Calculated properties

ScPtAgIn (F-43m), (110) surface, 11.6 Å film
functional: LDA
work function: 4.42 eV

ZrHfN₂ (Pmmn, orthorhombic), (100) surface, 14.1 Å slab
functional: rMS-RPBEl
remark: doubtful: it includes the strain energy of another functional's geometry
surface energy: 2.43 J/m2